Calculated properties

[HSE06 ΔSCF on r2SCAN geometries] A-lanthanum oxide, Y_La–Ge_La center, charge -3, atom: O with 4 La at 2.37 to 3.26 Å and 1 Y at 2.38 Å, 2.4 Å from the defect (remark: such values missed their lab check): O 1s core-level shift relative to the same site in the perfect crystal = -0.55 eV, ΔEB(O 1s) relative to the perfect-crystal O site average = -0.81 eV
[HSE06//r2SCAN+rVV10] initially clean monoclinic WO3(001) with 1.8 O per nm² each replaced by 2 Cl, 1.08 nm² supercell: E_VBM − E_vac for the upper half of the slab = -8.79 eV, lowest unoccupied eigenvalue of the upper half of the slab, aligned to the vacuum level = -6.53 eV